DFT results

[r2SCAN+rVV10] otherwise uncovered (110) surface of GaAs, reaction CH3* + H* → CH4(g) (recombinative desorption) at two bonded surface atoms (Al-CH3 and As-H), 1.35 nm² cell: C-H distance at the transition state (a bond that the reaction forms) = 1.61 Å, Al-C distance at the transition state (a bond that the reaction breaks) = 2.07 Å, As-H distance at the transition state (a bond that the reaction breaks) = 1.79 Å, lower bound on the transition state's imaginary frequency = 986 cm-1
[r2SCAN+rVV10] otherwise clean 2×2-reconstructed InP(111)A, reaction CH3* + H* → CH4(g) (recombinative desorption) at two bonded surface atoms (In-CH3 and P-H), 1.80 nm² cell: C-H distance at the transition state (a bond that the reaction forms) = 1.63 Å, In-C distance at the transition state (a bond that the reaction breaks) = 2.36 Å, P-H distance at the transition state (a bond that the reaction breaks) = 1.65 Å, lower bound on the transition state's imaginary frequency = 1150 cm-1
[r2SCAN+rVV10] dimerized diamond(100)-(2×1) surface with a full monolayer of H, one per dimer atom, etch step H(g) → H (on its neighbour C), with the surface's C-C parted (the first reaction of H• near the C-C back bond of (*C)2(*CH)CH), 1.01 nm² cell: C-H distance at the transition state (a bond that the reaction forms) = 1.36 Å, lower bound on the transition state's imaginary frequency = 1099 cm-1